near-interfacial C-site Si in the SiO2/4H-SiC(11-20) system, 0.5 Å into the 4H-SiC from interface 1, at a site bonded to 4 Si by HISS (remark: one site in one model; includes a wider rearrangement of the stack; involves a charge that breaks a bond of the interface's own; the same calculation in HSE06 missed its lab check) -> Fermi level above the 4H-SiC VBM at which charge states 0 and -2 have equal formation energy 3.55 eV
V_O in a-In-Ga-Zn-O (In:Ga:Zn = 3:2:1), 174-atom sample no. 6 by r2SCAN + transition-state theory (remark: a learned potential made the glass; not checked against measurements; corrected for the glass's own relaxation) -> E_a(D) of the defect (q = +2, 100–400 °C) 1.40 eV, log10 of the diffusion pre-exponential factor D_0 in cm²/s, charge state +2, 100 to 400 °C 0.5
CHCHCHCHCHCH* + O* → CHCHCHCCHCH* + OH* on Rh(100) by RPBE//rev-vdW-DF2 (remark: not checked against measurements) -> Δ_rE for separately adsorbed species -0.14 eV
MoF5(a) → MoF4(a) + F(a) on Si-terminated t-MoSi2(112) predosed to a coverage of 5.6 I atoms/nm², 1.24 nm² cell by rev-vdW-DF2 (remark: the surface itself rearranges; the layer rearranges into a higher form than its reference, and a lower one may exist; the search may have missed a lower arrangement of the layer; further bonds break past the saddle) -> TS Mo···F distance (bond cleavage) 2.52 Å, imaginary frequency of the transition state (magnitude, rigid slab) 114 cm⁻¹, net adsorbate charge at the transition state from Bader analysis -1.98 e, ZPE(TS) − ZPE(reactant state) 0.00 eV
regular Si atom (as a self-trapping site) near the interface of amorphous SiO2 on amorphous InGaZnO4 (model 2), 5.5 Å into the amorphous SiO2 from interface 1, at a site bonded to 4 O by HISS (remark: one site in one model; shallow levels aren't counted) -> charge state stable throughout the band gap of amorphous InGaZnO4 0.00 e
rock-salt magnesia, Na substituting for Mg (Na_Mg) by DD-RSH-CAM (remark: the carriers may be the host's own; a charge may not be stable; the host's gap may be too wide; this method missed its lab check) -> (+/0) level relative to the valence band maximum 1.32 eV, donor ionization energy (+/0) 7.20 eV
hafnium orthosilicate in I41/amd, No. 141, pair made of La substituting for Hf and the H interstitial (La_Hf–H_i), charge -1, spin 1/2, about C1 symmetry, nucleus: La with 8 O at 2.31 to 2.50 Å and 1 H at 2.62 Å, part of the defect, 2.62 Å from the atom with the most spin by DD-PBE0 on HSE06 geometries (remark: this charge is never the stable one) -> Voronoi spin population of the atom -0.003 electrons
molybdenum in Im-3m, No. 229, Ta randomly substituted for Mo, 6.0 per 100 lattice sites by GGA-PBEsol -> ρ 10.9 g/cm^3, (V − V_perfect)/V_perfect at equal number of lattice sites (uncertainty ≥ 0.5 pp) 0.8 %
wurtzite gallium(III) nitride in P63mc, No. 186, pair made of Sc substituting for Ga and the F interstitial (Sc_Ga–F_i), charge 0, spin 1/2, about Cs symmetry, nucleus: N with 3 Ga at 1.89 to 1.95 Å and 1 F at 2.17 Å, with the most spin by HSE06 (remark: this charge is never the stable one) -> PAW-sphere p spin population of the atom 0.541 electrons
non-crystalline Ga-Zn oxide of metal composition Ga:Zn = 1:1, O atom (bonded to 3 Ga; 2.75 Å from the defect) at interstitial H (charge -1; as H on metal; nearest metals Ga at 1.5 Å, Zn at 2.8 Å, Zn at 2.9 Å, Ga at 3.1 Å and Ga at 3.2 Å) by HSE06 on r2SCAN geometries (remark: such values missed their lab check; a learned potential made the glass; usually not the lowest form at this charge) -> ¹⁷O quadrupole coupling C_Q (eQV_zz/h) 6.19 MHz
rhodium silicide in Pnma, No. 62, N randomly substituted for Rh, 6.0 per 100 lattice sites, or 12% of the Rh sites by GGA-PBEsol (remark: many defects may have changed form on relaxing) -> minimum N–N nearest-neighbor distance 2.50 Å, shortest N–Rh distance 2.09 Å, shortest N–Si distance 1.71 Å, minimum Rh–Rh nearest-neighbor distance 2.71 Å, shortest Rh–Si distance 2.27 Å, minimum Si–Si nearest-neighbor distance 2.54 Å
vacancy-compensated Cr-doped Pca2₁ Hf0.5Zr0.5O2, Cr on 12.5% of cation sites and vacancies on 3.12% of O sites, stress-free, one quasi-random Hf14Zr14Cr4O62 cell, lowest unconstrained path found for polarization reversal in 32 formula units by r2SCAN+rVV10 (remark: the saddle is unconfirmed) -> saddle-point volume per cation site 33.16 Å^3, calculated band gap (at the transition state) 2.0 eV
amorphous mixed oxide of indium, gallium and zinc in the atomic proportions 3:1:1, In atom (bonded to 5 O; 2.76 Å from the defect) at an O vacancy holding one H (charge +1; as H on metal; the missing O was bonded to 1 In and 2 Ga; nearest metals Ga at 1.9 Å, Ga at 2.2 Å, In at 2.8 Å, In at 3.4 Å and In at 3.5 Å) by r²SCAN (remark: such values missed their lab check, which had only other elements; a learned potential made the glass) -> ¹¹⁵In NMR quadrupolar coupling parameter C_Q 288 MHz, quadrupole asymmetry parameter η 0.64
reaction Ir(hfac)(CO)2* → Ir(CF3C(O)CC(CF3)O)(CO)2* + H* on Ir(211) precovered with 7.7 NH per nm², 1.82 nm² cell, hfac: hexafluoroacetylacetonate by optB88-vdW//rev-vdW-DF2 (remark: the same calculation in rev-vdW-DF2 missed its lab check on clean surfaces' barriers; the barrier may be far too high, as the path may not begin at the reactant's lowest pose) -> E_TS relative to the gas-phase reactant -0.10 eV
non-crystalline In-Ga oxide of metal composition In:Ga = 1:2, O atom (bonded to 1 In and 2 Ga; 3.63 Å from the defect) at an O vacancy holding two H (charge +2; as one H on metal and a hydroxyl; the missing O was bonded to 1 In and 2 Ga; nearest metals Ga at 1.9 Å, In at 2.2 Å, Ga at 2.5 Å, Ga at 2.8 Å and Ga at 3.6 Å) by r²SCAN (remark: not checked against measurements; a learned potential made the glass; without the cell's charged background, about 0.2 eV higher per unit of positive charge; with the core hole its sign may differ) -> initial-state O 1s core-level binding energy shift relative to the O average in the defect-free film 0.12 eV, initial-state contribution to the O 1s binding energy shift, referenced to the same atom with no defect present 0.22 eV
the gas-phase ligand exchange NbH3Cl2 + BH3 → NbH4Cl + BH2Cl by PW6B95-D3(BJ)//ωB97X-D3(BJ) (remark: not checked against measurements) -> heat of reaction ΔH at 298 K 110.5 kJ/mol
OH-terminated α-quartz SiO2(0001) with 9.7 OH nm⁻² as geminal silanols, C atom (in a molecule with no bond to the surface; bonded to 3 H and C) of intact adsorbed acetic acid, coverage 0.70 per nm² by r2SCAN ΔSCF on r2SCAN+rVV10 geometries (remark: not checked against measurements) -> chemical shift ΔE_b of the carbon 1s binding energy relative to carbon bonded to 3 hydrogen atoms and to carbon in AcOH vapour 0.11 eV, initial-state contribution to the C 1s core-level shift relative to C bonded to 3 H and C in gas-phase AcOH 0.84 eV, final-state contribution to the C 1s core-level shift relative to C bonded to 3 H and C in gas-phase AcOH -0.73 eV
Hf(HCl)Cp(NH)Cl adsorbed on Hf/N-terminated HfN(100) by rev-vdW-DF2 (remark: some starts fell apart, so it may be short-lived) -> q_ads (Bader) -1.97 e, ΔWF on adsorption, 1.03 nm² per adsorbate 0.08 eV, harmonic ν_max of the adsorbate 3428 cm⁻¹
CdF2(111) facet, reaction Cd* + 2 F* + Ga(NMe2)3(g) → Cd vacancy + CdF(NMe2)(g) + GaF(NMe2)2(g) at a top Cd atom (originally bonded to 7 F), 1.50 nm² cell by ωB97M-V//r2SCAN+rVV10 (remark: r2SCAN+rVV10 missed its lab check on which materials etch) -> overall reaction energy, normalized per atom removed 4.65 eV
Ti2N in P42/mnm, In migration by the vacancy mechanism, on Ti's site, paired with a vacancy of Ti by r²SCAN (remark: not checked against measurements; the host rearranges differently round the pair and the lone vacancy) -> solute–vacancy binding enthalpy at 0 K (positive when the pair is bound) 1.11 eV
vacancy-compensated Pr-doped Pca2₁ Hf0.5Zr0.5O2, Pr on 6.25% of cation sites and vacancies on 1.56% of O sites, stress-free, one quasi-random Hf15Zr15Pr2O63 cell, single domain, axis 1 the long one and 3 along the polarization as counted from fluorite by GGA-PBEsol (remark: not checked against measurements) -> C11 348 GPa, C22 357 GPa, C33 353 GPa, C23 121 GPa, C13 111 GPa, C12 139 GPa
alpha-aluminum oxide in R-3c, No. 167, pair made of Zr substituting for Al and the H interstitial (Zr_Al–H_i), charge +1, spin 1/2, about C1 symmetry, nucleus: O with 3 Al at 1.85 to 1.98 Å, 1 Zr at 2.01 Å and 1 H at 2.07 Å, 2.07 Å from the atom with the most spin, mean of 2 alike by PBEsol on HSE06 geometries (remark: this charge is never the stable one) -> a_iso(¹⁷O) -3.86 MHz, axial component of the ¹⁷O hyperfine tensor, (A∥ − A_iso)/2 -7.34 MHz, ¹⁷O nuclear quadrupole coupling e²Qq/h 2.29 MHz, Voronoi spin population of the atom 0.041 electrons
4-atom Pd cluster on CH3-terminated Si(111), with one CH3 per top-layer Si atom, lowest form found, unreacted with the surface by r2SCAN+rVV10 (remark: this method missed its lab check; an atom lies within the surface; the lowest form lies wholly beneath the top layer; the flat form isn't level) -> binding energy per atom relative to free atoms (positive = bound) 3.86 eV
Ge(SiH3)(OH)2-SiH3 + H2O2 reaction in water (Ge–Si bond oxidation, cluster model of SiGe), no further explicit waters, etchant at 1 mol/L, multistep oxidation by r2SCAN-D4/SMD//B3LYP-D4 (remark: this method missed its lab check) -> G(Int3) − G(separated reactants), bond broken, nothing in its place, 25 °C 40.2 kJ/mol, Gibbs energy of the fourth transition state relative to the separated reactants (Ge-O forms, O-O breaks and H transfer, 25 °C) 55.1 kJ/mol, G_rel of the product complex (25 °C, reference: infinitely separated reactants) -443.2 kJ/mol